First-principles data

According to r2SCAN meta-GGA, ZnO in F-43m (temperature: 300, grain: 20) has a maximum directional lattice thermal conductivity at 300 K from the Boltzmann transport equation with r2SCAN of 53.00 W/m-K, an isotope-pure κ_ph at T = 300 K, averaged over directions (BTE, r2SCAN) of 59.53 W/m-K, a four-phonon (4ph) share of scattering among the phonons responsible for heat transport at 300 K from the Peierls–Boltzmann equation in r2SCAN of 13.8 %, a phonon mean free path at 50% cumulative lattice thermal conductivity at 300 K (BTE, r2SCAN) of 122.6 nm, a κ_ph,a (300 K, r2SCAN BTE) of 53.00 W/m-K and a lattice thermal cond. κ_latt ∥ b (T = 300 K, r2SCAN, Boltzmann eq.) of 53.00 W/m-K. In experiments on ZnO (wurtzite, P63mc), the thermal conductivity is 60 W/(m K) (in the basal plane).
At the r2SCAN meta-GGA level, PbThTe3 in Fddd, No. 70 (temperature: 300) shows a maximum directional lattice thermal conductivity at 300 K from the Boltzmann transport equation with r2SCAN of 0.77 W/m-K, an isotope-pure κ_ph at T = 300 K, averaged over directions (BTE, r2SCAN) of 0.63 W/m-K, a four-phonon (4ph) share of scattering among the phonons responsible for heat transport at 300 K from the Peierls–Boltzmann equation in r2SCAN of 12.4 %, a phonon mean free path at 50% cumulative lattice thermal conductivity at 300 K (BTE, r2SCAN) of 29.5 nm, a κ_ph,a (300 K, r2SCAN BTE) of 0.47 W/m-K and a lattice thermal cond. κ_latt ∥ b (T = 300 K, r2SCAN, Boltzmann eq.) of 0.77 W/m-K.